Calculated properties

Calculations on an unsupported 8-cation-layer (101) slab cleaved from ferroelectric o-Hf0.5Zr0.5O2 (Pca21) (c is the polar axis, cation planes alternate between Hf and Zr, top and bottom surfaces each carry 3 excess O as peroxide per cell (37 Å²)) with r2SCAN+rVV10 (remark: not checked against measurements) yield a bulk energy of the parent phase with respect to monoclinic P21/c bulk of 38.7 meV per cation and a vacuum level difference between the polar faces (positive minus negative) of -1.91 eV.